DFT results

We ran transition-state theory on rev-vdW-DF2//r²SCAN+rVV10 (no better than guessing on published processes) on the initial uptake of Hf(NO3)4 with no inhibitor on amorphous MoO3 with 4.1 OH per nm² (a model of molybdenum's native oxide) versus amorphous SiO2 with 4.1 OH per nm² (precursor at 10 Pa) (remark: this method missed its lab check on sticking probabilities; first steps on ideal surfaces, not a film's selectivity; one patch of a glass that a learned potential made; the slab has a lower form; this approach missed its lab check on selectivity) and found that its orders of magnitude in uptake-rate ratio, oxidized Mo over SiO$_{2}$, at 150 °C is 4.6, its orders of magnitude in uptake-rate ratio, oxidized Mo over SiO$_{2}$, at 250 °C is 4.4 and its orders of magnitude in uptake-rate ratio, oxidized Mo over SiO$_{2}$, at 350 °C is 3.9.